We ran r2SCAN+SOC on a (112̄0) slab of WC-type MoP (4.9 Å slab) and found that its surface energy σ is 2.34 J m⁻².
When a (001) film of CuAl4 (about 12 Å thick ({311} on the underlying cubic axes), with Mg for the outermost Al) is calculated with PBE, the WF is 3.65 eV.
We ran r2SCAN on neutral interstitial N (Nᵢ) in Y₂Sc₃AlN₆ in C2/m (36-atom supercell, elemental reference states) (remark: doubtful: it includes the strain energy of another functional's geometry) and found that its energy of formation is 1.99 eV.
When BiSbS₂I₂ in Pmc2₁ is calculated with CHGNet 0.3.0+D3(BJ) (machine-learned potential), the atomic volume is 29.0 Å³/atom.